Calculated properties

Compound  System  Theory  Remark  C_Q (e²qQ/h) of ¹⁷O [MHz]
amorphous InGaZnO4 of low density (4.75 g/cm³)  O atom (bonded to 1 In, 2 Ga and 1 Zn; 3.90 Å from the defect) at interstitial H (charge +1; as a hydroxyl; nearest metals Zn at 2.5 Å, In at 2.6 Å, Zn at 2.6 Å, In at 2.8 Å and In at 3.0 Å)  LAK on r2SCAN geometries  such values missed their lab check; a learned potential made the glass  -3.21